| Compound | Space group | Functional | Remark | Result |
|---|---|---|---|---|
| Al(100)/ThCl4(101) | - | r2SCAN+rVV10 | - | shortest interfacial contact distance 3.02 angstrom; interface dipole -0.233 eV |
| tetragonal SrNi4Sn2 | I4/mcm | DFT (r2SCAN) | - | r²SCAN work of adhesion W_ad with MgO(001) 0.34 J/m2 |
| Au(111)/BaMg2Bi2(0001) | - | r2SCAN+rVV10 | this method failed a lab check: work of separation | W_sep 1.39 J/m2 |
| Ti2AlN(0001)/FeAl3Si2(001) | - | r2SCAN+rVV10 | - | W_sep 4.08 J/m2; shortest interfacial contact distance 2.53 angstrom; V_CPD 0.229 eV |
| Pm-3m BaZrO3(100) on P-3m1 Ba3MgNb2O9(01-11) | - | r2SCAN+rVV10 | - | W_sep 2.77 J/m2; shortest interfacial contact distance 1.99 angstrom; interface dipole -2.46 eV |
| RbErS2(0001)/Ta3N5(001) | - | r2SCAN+rVV10 | - | W_sep 0.256 J/m2; shortest interfacial contact distance 3.28 angstrom; interface dipole -1.68 eV |
| TaN(10-11) (P-6m2)/MoP2(111), coincidence cell 2 | - | r2SCAN+rVV10 | - | W_sep 3.82 J/m2; shortest interfacial contact distance 2.49 angstrom; V_CPD -0.653 eV |
| Pm-3m HoMg(100) on Fm-3m ScSe(100) | - | r2SCAN+rVV10 | - | W_sep 1.86 J/m2; shortest interfacial contact distance 2.76 angstrom; V_CPD -0.00703 eV |
| AgTcO4(001)/Si(100) | - | r2SCAN+rVV10 | - | W_sep 2.57 J/m2; shortest interfacial contact distance 1.62 angstrom; interface dipole 0.743 eV |
| rhombohedral Ga2O3(10-11)/MgTe(10-10) | - | r2SCAN+rVV10 | - | W_sep 1.27 J/m2; shortest interfacial contact distance 1.95 angstrom; interface dipole -0.619 eV |
| Ca0.5Pb0.5HfO3/SrZr0.75Hf0.25O3 on KTa0.25Nb0.75O3(001) | - | a dielectric-dependent hybrid+SOC | - | VBM of the first layer relative to the second layer 1.54 eV; calculated E_g(first layer) 4.34 eV; calculated E_g(second layer) 5.98 eV |
| Ta3Al2C(110)/CaO(100), coincidence cell 2 | - | r2SCAN+rVV10 | - | shortest interfacial contact distance 1.94 angstrom; interface dipole 2.97 eV |
| TiSi on CdTe(110) | - | DFT (r2SCAN) | - | areal energy density of the interface 1.15 J/m2 |
| P-62m Pd2Si(10-10) on P63/mmc SrCuAs(10-10) | - | r2SCAN+rVV10 with HSE06 band edges | this method failed a lab check: a barrier's change between two metals on one substrate | Φ_Bn 0.632 eV; Φ_Bp -0.108 eV |
| NaCl(100)/NaLuS2(10-14) | - | r2SCAN+rVV10 | - | W_sep 0.772 J/m2; shortest interfacial contact distance 2.74 angstrom; interface dipole -0.931 eV |
| P6322 BaAl2O4(0001) on P63/mmc K3Bi(0001) | - | r2SCAN+rVV10 | - | W_sep 0.870 J/m2; shortest interfacial contact distance 2.54 angstrom; interface dipole 1.42 eV |
| Tc3Al on amorphous ZrO2 | - | DFT (r2SCAN) | a learned potential made the glass | vacuum work function of the electrode cleaved from the insulator 4.21 eV; rigid work of separation 2.43 J/m2 |
| P63/mmc RhTe(10-10) on Pm-3m RbAu(110) | - | r2SCAN+rVV10 | - | shortest interfacial contact distance 2.74 angstrom; interface dipole 2.21 eV |
| hexagonal Hf2Ti | P6_3/mmc | DFT (r2SCAN) | - | net spin moment 0.00 μB/atom |
| Na(100)/FePd(001) | - | r2SCAN+rVV10 | - | W_sep 1.44 J/m2; shortest interfacial contact distance 2.85 angstrom; V_CPD -1.98 eV |
| BN on In2Se3-oct | - | r2SCAN+rVV10 with HSE06 band edges | this method failed a lab check: barrier for holes | VBM of the bottom layer relative to the top layer -0.172 eV |
| Fm-3m Al(100) on P-3m1 AgScSe2(10-12) | - | r2SCAN+rVV10 | this method failed a lab check: work of separation | W_sep 0.950 J/m2 |
| Al0.4375In0.5625As/GaSb0.5625As0.4375 interface (substrate: InAs(110)) | - | HSE06+SOC | - | CBM of the second layer relative to the first layer -0.0245 eV; VBM of the first layer relative to the second layer -0.603 eV; calculated E_g(first layer) 0.762 eV; calculated E_g(second layer) 0.135 eV |
| Ag(100) on Rb2CaH4(001) | - | r2SCAN+rVV10 with HSE06 band edges | this method failed a lab check: a barrier's change between two metals on one substrate | Φ_Bn 1.12 eV; Φ_Bp 3.31 eV |